Q: What does r2SCAN meta-GGA give for Bi₄InCuBa₄ (space group P1̄, #2) (spin polarisation off)?
A: The density is 6.70 g/cm³, the cohesive energy is 3.24 eV/atom and the states at Fermi level is 0.026 per eV per atom.

Task: estimate the r2SCAN meta-GGA result for TlCu3ZnS3 (space group Pmm2).
Answer: density 6.32 g/cm³, energy above competing phases 89 meV/atom and cohesive energy 3.39 eV/atom

Q: What does r2SCAN meta-GGA give for Y3WN5 (space group P63mc)?
A: The density is 6.20 g/cm³, the energy above competing phases is 0 meV/atom and the cohesive energy is 6.47 eV/atom.

Task: estimate the r2SCAN meta-GGA result for VSr₂O₄F (space group P2₁/c, #14).
Answer: density 4.19 g/cm³, energy above competing phases 47 meV/atom and cohesive energy 5.87 eV/atom

Task: estimate the r2SCAN meta-GGA result for GaNi₂Ta₃ (space group C2/m, #12).
Answer: density 13.88 g/cm³, energy above competing phases 5 meV/atom, cohesive energy 6.33 eV/atom and states at Fermi level 0.68 per eV per atom

Q: What does r2SCAN meta-GGA give for MoCaSrO₅ (space group P2₁/c, #14)?
A: The density is 3.90 g/cm³, the energy above competing phases is 104 meV/atom and the cohesive energy is 5.74 eV/atom.

Q: What does r2SCAN meta-GGA give for AuZrMg₂ (space group P4/mmm, #123)?
A: The density is 6.97 g/cm³, the energy above competing phases is 146 meV/atom, the cohesive energy is 3.40 eV/atom and the states at Fermi level is 0.51 per eV per atom.

Task: estimate the r2SCAN meta-GGA result for Al₃Pt₂V (space group R3̄m, #166).
Answer: density 9.43 g/cm³, energy above competing phases 17 meV/atom, cohesive energy 5.38 eV/atom and states at Fermi level 0.31 per eV per atom

Q: What does r2SCAN meta-GGA give for CrRe2IrPd2 (space group Ima2)?
A: The density is 15.81 g/cm³, the energy above competing phases is 194 meV/atom, the cohesive energy is 5.67 eV/atom and the states at Fermi level is 0.81 per eV per atom.

Q: What does r2SCAN meta-GGA give for Na₄OCNI₃ (space group Pnma, #62)?
A: The density is 3.28 g/cm³ and the cohesive energy is 3.61 eV/atom.

Task: estimate the r²SCAN+rVV10 result for Ga₃Br₅ (space group Cc, #9).
Answer: density 3.94 g/cm³, energy above competing phases 35 meV/atom and cohesive energy 2.81 eV/atom

Q: What does r2SCAN meta-GGA give for SrNi5 (space group P6/mmm)?
A: The density is 7.46 g/cm³, the energy above competing phases is 42 meV/atom, the cohesive energy is 4.16 eV/atom and the states at Fermi level is 0.90 per eV per atom.

Q: What does r2SCAN meta-GGA give for TaSr₄P (space group P4/nmm, #129)?
A: The density is 3.65 g/cm³.

Task: estimate the r²SCAN+rVV10 result for NbZrAg₃S₅ (space group P3, #143).
Answer: density 5.40 g/cm³, energy above competing phases 37 meV/atom, cohesive energy 4.68 eV/atom and states at Fermi level 0.14 per eV per atom

Q: What does r2SCAN meta-GGA give for Y2CoRu3 (space group R-3m)?
A: The density is 8.72 g/cm³, the energy above competing phases is 12 meV/atom, the cohesive energy is 5.57 eV/atom and the states at Fermi level is 0.66 per eV per atom.

Q: What does r2SCAN meta-GGA give for TaAg₂SbO₆ (space group R3̄, #148)?
A: The density is 8.54 g/cm³, the energy above competing phases is 28 meV/atom and the cohesive energy is 4.99 eV/atom.

Task: estimate the r²SCAN+rVV10 result for NbGaTe₃ (space group Cmc2₁, #36).
Answer: density 6.43 g/cm³, energy above competing phases 24 meV/atom and cohesive energy 3.94 eV/atom

Task: estimate the r2SCAN meta-GGA result for Mn₃TiHfSi (space group P6₃mc, #186).
Answer: density 8.09 g/cm³, energy above competing phases 35 meV/atom, cohesive energy 4.63 eV/atom and states at Fermi level 0.59 per eV per atom

Q: What does r²SCAN+rVV10 give for Ag3RuCl6 (space group Pna21)?
A: The density is 4.85 g/cm³, the energy above competing phases is 22 meV/atom and the cohesive energy is 3.12 eV/atom.

Q: What does r²SCAN+rVV10 give for AlAu₆P₃ (space group C2, #5) (spin polarisation off)?
A: The density is 12.44 g/cm³, the cohesive energy is 3.86 eV/atom and the states at Fermi level is 0.284 per eV per atom.

Q: What does r2SCAN meta-GGA give for InNi₂V₂ (space group P4/mbm, #127)?
A: The density is 8.00 g/cm³, the energy above competing phases is 139 meV/atom, the cohesive energy is 4.27 eV/atom and the states at Fermi level is 0.77 per eV per atom.

Task: estimate the r²SCAN+rVV10 result for WSi2O7 (space group P21).
Answer: density 4.55 g/cm³, energy above competing phases 18 meV/atom and cohesive energy 6.54 eV/atom

Q: What does r2SCAN meta-GGA give for GeV₂O₅ (space group C2/c, #15)?
A: The density is 5.24 g/cm³, the energy above competing phases is 27 meV/atom and the cohesive energy is 5.75 eV/atom.

Task: estimate the r²SCAN+rVV10 result for ScSbSe₂ (space group P2₁/m, #11).
Answer: density 4.88 g/cm³, energy above competing phases 45 meV/atom and cohesive energy 4.35 eV/atom

Task: estimate the r2SCAN meta-GGA result for Sc₆Ge (space group Amm2, #38).
Answer: density 3.45 g/cm³, energy above competing phases 238 meV/atom, cohesive energy 4.12 eV/atom and states at Fermi level 1.17 per eV per atom

Task: estimate the r²SCAN+rVV10 result for Co₂Y₂Se₅ (space group P4₂/nmc, #137).
Answer: density 5.46 g/cm³, energy above competing phases 44 meV/atom and cohesive energy 4.88 eV/atom

Q: What does r2SCAN meta-GGA give for BaZnO (space group P4/mmm)?
A: The density is 5.98 g/cm³, the energy above competing phases is 129 meV/atom, the cohesive energy is 3.86 eV/atom and the states at Fermi level is 0.24 per eV per atom.

Q: What does r²SCAN+rVV10 give for Pt2CrO7 (space group P63mc)?
A: The density is 6.74 g/cm³, the energy above competing phases is 217 meV/atom and the cohesive energy is 4.46 eV/atom.

Q: What does r²SCAN+U give for 4H-MnSrO₃ (space group P6₃/mmc, #194)?
A: The density is 5.42 g/cm³ and the energy above competing phases is -31 meV/atom.

Q: What does r2SCAN meta-GGA give for Fe9Al13Ge2 (space group C2/m)?
A: The density is 5.54 g/cm³, the energy above competing phases is 50 meV/atom, the cohesive energy is 4.20 eV/atom and the states at Fermi level is 0.20 per eV per atom.

Q: What does r2SCAN meta-GGA give for Fe2TiSi (space group Fm-3m)?
A: The density is 6.93 g/cm³, the energy above competing phases is -37 meV/atom and the cohesive energy is 5.20 eV/atom.

Task: estimate the r2SCAN meta-GGA result for Li₂B₃O₄N (space group I4̄m2, #119).
Answer: density 3.03 g/cm³, energy above competing phases 150 meV/atom and cohesive energy 5.96 eV/atom